DFT results

With r2SCAN meta-GGA, we obtain for a Ga atom (bonded to 4 O; 3.90 Å from the defect) at an O vacancy (charge 0; the missing O was bonded to 1 In and 2 Zn; nearest metals Zn at 1.9 Å, In at 1.9 Å, Zn at 2.3 Å, Ga at 2.8 Å and Ga at 3.0 Å) in amorphous InGaZnO4 (remark: not checked against measurements; a learned potential made the glass; with the core hole its sign may differ) an initial-state Ga 1s core-level binding energy shift relative to the Ga average in the defect-free film of 0.48 eV and a ΔEB(Ga 1s, initial state) with respect to the same site in the defect-free cell of 0.09 eV.